| formula | space group | theory | theoretical lowest direct bandgap [eV] |
|---|---|---|---|
| AlPS4 | P-42c | HSE | 4.11 |
| SrLaFeO4 | P4/mmm | r²SCAN+U | 2.86 |